Simulation summary

adsorbed titanium cluster of 2 atoms on clean TiC(100), lowest form found, unreacted with the surface | DFT-PBEsol (remark: the same calculation in r2SCAN+rVV10 missed its lab check) | island binding energy per atom with respect to well-separated adatoms (> 0 if bound): 0.27 eV | detachment energy of one atom to an isolated adatom: 0.54 eV | formation energy per atom with respect to bulk metal: 1.00 eV | E_bind per atom, free-atom reference (positive = stable): 4.82 eV
low-density amorphous structure of InGaZnO4 at 5.53 grams per cubic centimetre, O atom (bonded to 1 In, 1 Ga and 2 Zn at 1.83 to 2.61 Å), defect-free, quenched sample 7 | HSE06 on r2SCAN geometries (remark: such values missed their lab check; a learned potential made the glass) | oxygen-17 quadrupolar coupling C_Q: 2.94 MHz
CH2NH adsorbed on Ni/Si-terminated NiSi(010) (axes b < a < c) | optB88-vdW//rev-vdW-DF2 (remark: the same calculation in rev-vdW-DF2 missed its lab check) | adsorption energy ΔE_ads (exothermic negative): -2.43 eV | formation energy (gas-phase references: CH4, NH3, H2): -0.09 eV
the gas-phase dissociation PH(CF3)⁻ → PH⁻ + CF3 | ωB97M-V//ωB97X-D3(BJ) (remark: not checked against measurements) | E_diss at 0 K: 4.01 eV
a-In–Ga–Zn–O with cation ratio In:Ga:Zn = 2:1:1, H atom (neighbours Ga at 1.58 Å (which has 3 O), Zn at 1.65 Å (2 O); nearest O at 2.28 and 2.39 Å; H at 2.25 Å) at an O vacancy holding two H (charge 0; as two H on metals; the missing O was bonded to 1 In, 1 Ga and 1 Zn; nearest metals Zn at 1.5 Å, Ga at 2.0 Å, In at 2.2 Å, Ga at 2.8 Å and Zn at 3.7 Å) | DFT-r2SCAN (remark: such values missed their lab check, which had only other elements; a learned potential made the glass) | ²H quadrupolar coupling constant (C_Q): 0.089 MHz | asymmetry parameter of the nuclear quadrupole interaction: 0.26
gaseous SnCl3(OtBu), name: (tert-butoxo)trichlorotin | r2SCAN-D4//ωB97X-D3(BJ) (remark: not checked against measurements) | vertical ionization energy: 9.90 eV | EA_v: 0.91 eV | adiabatic electron affinity (AEA): 2.26 eV | anion VDE: 3.37 eV
Σ3 [1-10] asymmetric tilt grain boundary with (11-1)/(-1-15) boundary planes in fcc Al | DFT-PBEsol (remark: the same calculation in r2SCAN missed its lab check) | E_GB: 0.422 J m-2
m-ZrO2, vacancy–chlorine defect pair (V_O–Cl_O), charge -2, spin 1/2, on the O site with 4 Zr at a mean 2.21 Å and the O site with 3 Zr at a mean 2.09 Å, about C1 symmetry, nucleus: O with 4 Zr at 2.14 to 2.30 Å, 2.3 Å from the atom with the most spin | DFT-HSE06 | a_iso(¹⁷O): -2.65 MHz | anisotropic part b of the ¹⁷O hyperfine interaction (A∥ = a_iso + 2b): -2.68 MHz | N↑ − N↓ in the atom's Voronoi cell: 0.036 electrons | spin-up minus spin-down p occupation in the atom's PAW sphere: 0.007 electrons